Computed values

crystal & space group & system & method & remark & result & experimental value \\
\hline
NiRh$_{3}$ & Pm-3m & (111)-oriented surface, thickness t = 10.7 Å & HSE06 & doubtful & WF 4.74 eV & - \\
Nb$_{2}$ZrN & P4/nmm & (100)-oriented surface, thickness t = 9.8 Å & r²SCAN & - & electronic DOS in a window of about ±0.2 eV centered on the Fermi energy 0.787 states/eV per atom & - \\
SnGaCo & F-43m & - & LDA & - & electronic DOS in a window of about ±0.4 eV centered on the Fermi energy 0.665 states/eV per atom & - \\
CoMoP & Pnma & (100)-oriented surface, thickness t = 5.7 Å & HISS & - & electronic DOS in a window of about ±0.2 eV centered on the Fermi energy 0.346 states/eV per atom & - \\
ZnSe & Pmmn & (100)-oriented surface, thickness t = 8.0 Å & HSE06 & - & calculated band-gap energy 2.88 eV & bulk ZnSe (zincblende, F-43m): band gap 2.67 eV \\
TiP$_{2}$O$_{6}$F$_{2}$ & P-3m1 & - & HISS & - & calculated band-gap energy 4.97 eV & - \\
CrTl$_{2}$NaCl$_{6}$ & P-3m1 & (10-10)-oriented surface, thickness t = 6.0 Å & PBEsol & - & net magnetic moment μ 0.30 μ_B/atom & - \\
Ta$_{2}$N & P-31m & scandium substitutional on tantalum, 1/18 substitution & PBEsol & - & substitution energy E$_{sub}$ -0.84 eV & - \\
Cr2FeGaN & P4/mmm & neutral Fe-on-Ga antisite, 30-atom cell & r²SCAN & doubtful: the cell may not be fully relaxed & average outward movement of the atoms coordinating the defect site -0.033 Å; largest host-atom relaxation distance 0.362 Å & - \\
MnCu2Zn6 & C2/m & (001) surface, 11.3 Å film & r²SCAN & not the ground state & WF 4.38 eV & - \\
Zn$_{4}$HgSe$_{2}$Te$_{3}$ & R3m & (11-20)-oriented surface, thickness t = 6.3 Å & r²SCAN & - & ionization potential 5.54 eV & - \\
ZrLaTe$_{3}$ & C2/m & hafnium substitutional on zirconium, 1/6 substitution & PET-OMat-S (machine-learned potential) & - & substitution energy E$_{sub}$ 0.33 eV & - \\
Ir$_{2}$ZrHfCa & I-4m2 & - & BEEF-vdW & - & electronic DOS in a window of about ±0.4 eV centered on the Fermi energy 0.642 states/eV per atom; CaHf$_{2}$Ir$_{2}$–CaZr$_{2}$Ir$_{2}$ mixing energy (I4/mmm endmembers as reference) 1.375 meV atom⁻¹ & - \\
Zn$_{3}$Cd$_{2}$S$_{5}$ & Cm & (010)-oriented surface, thickness t = 7.8 Å & HSE06 & - & calculated band-gap energy 3.12 eV & - \\
GaMn$_{2}$Mo & P4/mmm & tungsten substitutional on molybdenum, dopant: W, 25% & optB88-vdW & doubtful & net spin magnetic moment per cell 2.049 μB & - \\
Cu$_{3}$YSr$_{2}$O$_{6}$ & - & film, in (101) orientation,, approximately 11 Å thick, indexed in the ordered unit cell, with Ag on the outermost Cu sites & HSE06 & - & calculated band-gap energy 0.00 eV & - \\
InMoO$_{4}$ & C2/c & - & SCAN+rVV10 & - & electronic DOS in a window of about ±0.4 eV centered on the Fermi energy 0.407 states/eV per atom & - \\
Ni$_{5}$Ge$_{2}$ & Cccm & neutral nickel antisite on the germanium site, 28-site supercell & mBEEF & - & electronic DOS in a window of about ±0.4 eV centered on the Fermi energy 0.885 states/eV per atom & - \\
Ca2La3Ir2 & C2/m & (110) surface, 3.7 Å film & r²SCAN & - & WF 2.59 eV & - \\
NbSrO$_{3}$ & R-3c & - & MACE-MPA-0 (machine-learned potential) & - & ΔE$_{f}$ -2.92 eV atom⁻¹ & - \\
Ni$_{5}$Pt$_{2}$Fe$_{3}$ & P4/mmm & (110)-oriented surface, thickness t = 3.7 Å & PBEsol & - & spin polarization ratio near the Fermi energy -56.00 %; max. atomic spin moment m$_{s}$ 3.112 μB & - \\
Bi2O2Se & I4/mmm & As substituting for Bi, 1 in 18 & PBEsol & - & calculated largest energy gap near the Fermi level 0.565 eV; calculated HOMO-LUMO gap 0.565 eV & - \\
SnHfS$_{2}$Te$_{2}$ & Imma & bismuth substitutional on tellurium, 1/8 substitution & PBEsol & - & electronic DOS in a window of about ±0.4 eV centered on the Fermi energy 0.228 states/eV per atom & - \\
MgCsI$_{3}$ & P6$_{3}$/mmc & sulfur substitutional on iodine, 1/18 substitution & PET-OMat-S (machine-learned potential) & - & substitution energy E$_{sub}$ 1.60 eV & - \\